Computed values

- orthorhombic Co2C (Pnnm, No. 58): AM05 electronic density of states near the Fermi level (within about 0.2 eV) 0.948 states/eV per atom
- orthorhombic Sn3Pb2Si3 (Amm2, No. 38), at 2 GPa: r2SCAN+rVV10+SOC electronic density of states near the Fermi level (within about 0.2 eV) 0.093 states/eV per atom
- tetragonal HfZr3Pd2 (P4mm, No. 99): r2SCAN meta-GGA electronic density of states near the Fermi level (within about 0.2 eV) 0.637 states/eV per atom
- tetragonal VMnGa (I4mm, No. 107), +0.75% uniaxial strain along [001]: DFT-LDA electronic density of states near the Fermi level (within about 0.2 eV) 1.025 states/eV per atom, mean carrier speed at the Fermi energy 2.131 10⁵ m/s, strain-induced change in total energy 0.351 meV/atom, uniaxial stress σ (positive in tension) 1.520 GPa
- cubic YPd2Ga (Fm-3m, No. 225): r2SCAN meta-GGA electronic density of states near the Fermi level (within about 0.2 eV) 0.479 states/eV per atom, mean carrier speed at the Fermi energy 6.964 10⁵ m/s, unscreened plasma energy averaged over polarisation directions 5.880 eV, bulk resistivity × MFP, directional mean 10.23 10⁻¹⁶ Ω m²
- rhombohedral Cu3Se2 (R32, No. 155), on the lattice of Pd3Se2: N12 electronic density of states near the Fermi level (within about 0.2 eV) 0.971 states/eV per atom
- MgPtPd2 (P4/mmm), +2% biaxial strain in the (001) plane, other dimensions held: DFT (PBEsol) electronic density of states near the Fermi level (within about 0.2 eV) 1.020 states/eV per atom, mean carrier speed at the Fermi energy 3.581 10⁵ m/s, strain-induced change in total energy 12.25 meV/atom, avg. in-plane stress (+ = tension) 6.195 GPa
- Lu4CNO2 (I4/mmm): r2SCAN meta-GGA electronic density of states near the Fermi level (within about 0.2 eV) 0.155 states/eV per atom
- LaAuPd2 (R3m), on the lattice of LaAuCu2: AM05 electronic density of states near the Fermi level (within about 0.2 eV) 0.598 states/eV per atom, mean carrier speed at the Fermi energy 3.672 10⁵ m/s
- tetragonal Zr4FePd (P4/mmm, No. 123): WC electronic density of states near the Fermi level (within about 0.2 eV) 1.054 states/eV per atom, spin polarisation near the Fermi level -8.89 %, maximum site-projected spin moment 1.092 Bohr magnetons
- RhPt5 (Cmmm): rMGGAC electronic density of states near the Fermi level (within about 0.2 eV) 1.761 states/eV per atom
- tetragonal InSc (P4/mmm, No. 123): HSE06 hybrid DFT electronic density of states near the Fermi level (within about 0.2 eV) 0.650 states/eV per atom